Computed values

When a (210)-oriented surface of HfAs2 in Pnma is calculated with PET-MAD, on a structure that it relaxed and DFT didn't, the H adsorption energy from a machine-learned potential (structure relaxed with the same potential) is 0.01 eV.
We ran learned potential, on a structure that it relaxed and DFT didn't on the (001) surface of Ni3Sb in Pmmn and found that its H adsorption energy from a machine-learned potential (structure relaxed with the same potential) is -0.68 eV, its N adsorption energy from a machine-learned potential (structure relaxed with the same potential) is 0.22 eV and its hydrogen adsorption energy minus nitrogen adsorption energy with structures relaxed and evaluated by a machine-learning potential is -0.90 eV.